Compound & Space group & Method & Result \\
\hline
SrCuMgP₂O₈ & P1̄ & r²SCAN shifted to the HSE06 gap & real part of the refractive index at 589 nm with the electric field 41° off the b axis 1.63; refractive index at 589 nm in a direction 45° from the a axis 1.69; 589 nm refractive index for polarization 13° off the c-axis 1.69 \\
Bi$_{2}$Hf$_{6}$Rh & P$\bar{6}$2m, #189 & DFT (r2SCAN) & minimum Hf–Rh interatomic distance 2.65 angstrom; minimum Hf–Bi interatomic distance 3.03 angstrom \\
NOSc$_{6}$Sn$_{2}$ & Fm$\bar{3}$m, #225 & DFT (r2SCAN) & reflectance at 450 nm 33 %; reflectance at 550 nm 32 %; reflectance at 633 nm 37 %; reflectance at 650 nm 46 % \\
NiPtCu & Imm2 & DFT (r2SCAN) & unscreened Drude plasma energy 5.76 eV; lowest principal unscreened plasma frequency 5.36 eV; plasmonic figure of merit −ε′/ε″ at 633 nm 0.57; solar absorptance at zero transmittance 31 %; luminous transmittance of a 10 nm thick film 22 %; hyperbolic window width 0.00 eV \\
La$_{3}$Mg$_{4}$Sr & Pmmm, #47 & DFT (r2SCAN) & La 5d orbital occupancy per atom 2.8; E$_{F}$-referenced center of mass of the occupied La 5d partial DOS -1.06 eV; La 4f orbital occupancy per atom 0.1; E$_{F}$-referenced center of mass of the occupied La 4f partial DOS -0.59 eV \\
C$_{2}$SnV$_{4}$Zn & P$\bar{6}$m2, #187 & DFT (r2SCAN) & DOS(E$_{F}$) 0.41 per eV per atom \\
MgZrPd2Bi2 & I-42d & DFT (r2SCAN) & average Bader volume per Mg atom 6.9 Å^3; average Bader volume per Zr atom 16.1 Å^3; average Bader volume per Pd atom 24.8 Å^3; average Bader volume per Bi atom 31.6 Å^3 \\
KO$_{8}$ & P1, #1 & DFT (r2SCAN) & K 3p orbital occupancy per atom 6.0; K 3p-band center vs. VBM (occupied states) -13.82 eV; O 2p orbital occupancy per atom 3.9; O 2p-band center vs. VBM (occupied states) -6.26 eV \\
Be$_{2}$F$_{5}$Na & C2, #5 & hybrid DFT (HSE06) & computed electronic band gap 9.1 eV \\
LiS$_{2}$Sb & C2/c, #15 & DFT (r2SCAN) & V$_{zz}$ at the Li nucleus 0.018 ×10²¹ V/m²; EFG asymmetry (Li) 0.39; unsigned quadrupole coupling constant (QCC) of Li 0.017 MHz; highest zero-field quadrupole resonance frequency of the Li nuclei 0.009 MHz; V$_{zz}$ at the Sb nucleus -21.6 ×10²¹ V/m²; EFG asymmetry (Sb) 0.87 \\
AuBa$_{2}$Ga$_{2}$ & C2/c, #15 & DFT (r2SCAN) & Ga 4p orbital occupancy per atom 2.7; E$_{F}$-referenced center of mass of the occupied Ga 4p partial DOS -2.27 eV \\
C$_{12}$H$_{13}$Cl$_{3}$N$_{4}$O & P$\bar{1}$, #2 & r²SCAN+rVV10 & average electron effective mass 6.60 m0 \\
CuIn$_{2}$Pd$_{9}$ & P4/mmm, #123 & DFT (r2SCAN) & average Bader volume per Pd atom 16.0 Å^3; average Bader volume per Cu atom 11.4 Å^3; average Bader volume per In atom 14.4 Å^3 \\
BrCuLaO$_{7}$Ta$_{2}$ & P4/mmm, #123 & r²SCAN+U & convex hull distance ΔE$_{hull}$ 45 meV atom⁻¹; density ρ 7.06 g/cm3; energy of formation including the spin-orbit interaction -2.834 eV per atom \\
AlNi$_{2}$Y$_{2}$ & Immm, #71 & DFT (r2SCAN) & real part of the dielectric constant at a wavelength of 633 nm -3.0; ε$_{2}$ at 633 nm 18 \\
Ti3FeIr2Ga2Al & Amm2 & DFT (r2SCAN) & Ga 4s orbital occupancy per atom 1.2; E$_{F}$-referenced center of mass of the occupied Ga 4s partial DOS -7.03 eV; Ga 4p orbital occupancy per atom 2.5; E$_{F}$-referenced center of mass of the occupied Ga 4p partial DOS -3.26 eV; Al 3p orbital occupancy per atom 2.4; E$_{F}$-referenced center of mass of the occupied Al 3p partial DOS -3.24 eV \\